DFT results

* CaIrSn intermetallic in P6̄2m, (101̄0) surface plane, 6.2 Å film: r2SCAN average nearest-neighbor distance 2.729 Å, z_max − z_min of the slab's atomic positions 5.036 Å, smallest interatomic separation 2.597 Å
* magnesium molybdenum silicide (MgMo₂Si₂) in P4/mbm: r2SCAN calculated E_gap 0.0 eV
* Hf3Co3Ga in Cmcm, neutral Co vacancy (9-fold site), 42-atom cell: HSE06 DOS near EF (about ±0.4 eV) 0.535 states/eV per atom
* TiTaCo₂Al₄ intermetallic in Pmm2: PBEsol average volume per atom 14 Å³/atom
* CaMoO₄ (calcium molybdate) in I4₁/amd, (110) surface plane, 10.4 Å film: HSE06 average nearest-neighbor distance 1.849 Å, z_max − z_min of the slab's atomic positions 9.813 Å, smallest interatomic separation 1.747 Å
* calcium nickel silicide (CaNiSi₃) in I4mm, neutral Ni monovacancy, 25-atom cell: r2SCAN average outward relaxation of the first-neighbor shell around the defect -0.013 Å, largest displacement magnitude among host-lattice atoms 0.203 Å
* Pt₄SSe₇ in P3m1, substitutional I on the Se site (site 1 of 7), 1 in 21: LDA DOS near EF (about ±0.4 eV) 0.302 states/eV per atom
* Mg2Pt5Sb in Pbam, As substituting for Sb, 1 in 4: r2SCAN+rVV10+SOC DOS near EF (about ±0.4 eV) 0.350 states/eV per atom
* Cd₆Zn₂Se₅Te₃ in P3m1, substitutional As on the Se site (site 2 of 5), 1 in 15: HSE06 calculated largest gap near EF 1.035 eV, calculated electronic gap between occupied and empty levels 0.000 eV
* Zr4InGeN2 in P-6m2, (11-20) surface, 6.5 Å film: HISS work function Φ 3.4 eV
* Ba8SrPt4 in P-1, neutral C interstitial, 26-atom cell: r2SCAN largest displacement magnitude among host-lattice atoms 0.521 Å
* MgMoO4 in Cmcm, neutral Mg vacancy, 36-atom cell, from the pure elements: r2SCAN+rVV10 (remark: doubtful: it includes the strain energy of another functional's geometry) defect formation enthalpy ΔHf 10.5 eV
* TaPtZn₂ intermetallic in P4mm, (110) surface plane, 6.0 Å film: vdW-DF3-opt1 DOS near EF (about ±0.2 eV) 0.488 states/eV per atom
* Pt₄Cu₅Al intermetallic in P1̄, (100) surface plane, 8.4 Å film: r2SCAN+SOC (remark: doubtful: it includes the strain energy of another functional's geometry) γ_surf 2.0 J m⁻²
* TiTaGe in P31m, Nb substituting for Ti, 1 in 9: AM05 (remark: doubtful: it includes the strain energy of another functional's geometry) energy of substitution 0.8 eV
* hexagonal YGaO₃ in P6₃cm: HSE06 cell parameter a 6.050 Å, unit cell dimension c 11.60 Å [experimental value: a = 6.065, c = 11.615 Å (high-temperature hexagonal, LuMnO3 type, quenched from 1950 C)]